Calculated properties

PBEsol run on Sr3Ga2Cu2O5Se2 (I4/mmm, No. 139) finished: volume per atom = 15 Å³/atom
PBEsol run on intermetallic Ni4Ru3Al (Pmmm, No. 47) finished: volume per atom = 12 Å³/atom
PBEsol run on VZnGa (P63/mmc), at 3 GPa finished: near-Fermi-level density of states (DOS, window half-width ≈ 0.2 eV) = 0.614 states/eV per atom, DOS spin polarization near E_F = 43.41 %, maximum site-projected spin moment = 0.920 μB, E_MAE (easy axis > 0) = -0.067 meV per atom, MCA energy density (+ easy axis, − easy plane) = -0.789 MJ/m³, orbital magnetic moment of the most magnetic element = -0.014 μB
mBJ run on HfV2WO10 (P4) (remark: doubtful) finished: hole effective mass (harmonic mean over directions) = 8.206 m_e
LDA run on C10H9BrClNO2 (P2_1, No. 4), 4 GPa finished: CBM effective mass = 2.60 m_e
PBEsol run on ordered Na0.5Li0.5SnCl3 (R3, No. 146) finished: hole effective mass (harmonic mean over directions) = 1.641 m_e, arithmetic mean of the Voigt and Reuss shear moduli = 4.91 GPa, Young's modulus E in the Hill approximation = 13.40 GPa, elastic stiffness constant C11 = 24.96 GPa, elastic stiffness constant C12 = 18.06 GPa
r²SCAN run on intermetallic Pd4Ag5 (C2/m, No. 12), (001)-plane biaxial strain: +0.75% finished: lattice constant a = 8.986 Å, b = 4.069 Å, lattice parameter c = 8.449 Å, density ρ = 10.94 g/cc, avg. NN distance r_NN = 2.808 Å, shortest Ag–X distance (X in the first shell) = 2.790 Å
HSE06 run on ordered Ga1.5Al0.5NAs (Pm, No. 6), (001)-plane biaxial strain: +1% finished: theoretical bandgap = 0.0 eV
r2SCAN+rVV10 run on intermetallic W2Co2Ni3 (Cmmm, No. 65) finished: near-Fermi-level density of states (DOS, window half-width ≈ 0.2 eV) = 0.660 states/eV per atom, DOS spin polarization near E_F = -21.24 %, maximum site-projected spin moment = 2.002 μB
WC run on Al6N5Sb (R3, No. 146) finished: CBM effective mass = 0.21 m_e
PBEsol run on Li4MnNiGe2S8 (Amm2) finished: volume per atom = 19 Å³/atom
SCAN run on intermetallic RuIr (P-3m1, No. 164), (0001)-plane biaxial strain: -2% finished: mean Fermi velocity ⟨v_F⟩ = 5.763 10⁵ m/s, energy difference ΔE with respect to the unstrained lattice = 27.33 meV per atom, half-trace of the in-plane stress tensor (compression negative) = -17.30 GPa